Calculated properties

Formula	Space group	Functional	Remark	Formation energy [eV/atom]
VGaGe	P3_112, No. 151	DFT-PBEsol	-	-0.22
CsLiWO4	I-4, No. 82	DFT-HSE06	-	-2.21
In2Ga2P3As	R3m, No. 160	r²SCAN+rVV10	doubtful: it includes the strain energy of another functional's geometry	-0.39
Nb3S4Se2	P3m1	rev-vdW-DF2	-	-1.08
CaZnGa3	I-4m2	OFR2	-	-0.41
In2GaBAs4	I-42m, No. 121	DFT-PBEsol	-	-0.05
BaYPt4	F-43m, No. 216	DFT-PBEsol	-	-0.85
SrVAsO6	P312, No. 149	r²SCAN+rVV10	doubtful: it includes the strain energy of another functional's geometry	-2.41
Ti3Ir	P4/mmm, No. 123	DFT-r2SCAN	-	-0.56
Ti2PSn	P6_3/mmc, No. 194	vdW-DF2	-	-0.62
W2CoNiSi2	R-3m	MS-PBEl	doubtful: it includes the strain energy of another functional's geometry	0.22
Cr2FePt9	P4/mmm, No. 123	DFT-r2SCAN	-	-0.32
NaYCo4O8	F-43m, No. 216	DFT-PBEsol	-	-1.59
Sr2AgPd3Al4	P-4m2, No. 115	DFT-r2SCAN	-	-0.64
CrBiO3	Pm-3m, No. 221	DFT (LDA)	not the ground state; doubtful: it includes the strain energy of another functional's geometry	-1.80
In5As2Sb3	R3m, No. 160	DFT-r2SCAN	-	-0.28